DFT results

When the recoil ejection of Cl from the surface of initially clean Mo(100) surface with Cl at a coverage of 7.6 × 10¹⁴ cm⁻² (outermost Cl atom with 2 Cl-Mo bonds to the surface, recoil along the outward surface normal, 0.79 nm² cell, 0 K) is calculated with r²SCAN, the mean length of its Cl–Mo bonds with the surface prior to the kick is 2.46 Å, the Bader charge on the kicked Cl atom before the kick is -0.53 e and the mean partial charge from Bader analysis on the molybdenum attached to it before momentum transfer is 0.39 e.